Calculated properties

AlSb, $\mathrm{Se_{Sb}}$ defect
functional: r2SCAN+rVV10
QTAIM charge of the Se atom with the defect in the +1 charge state: -1.54 e
QTAIM charge of the Se atom with the defect in the 0 charge state: -1.59 e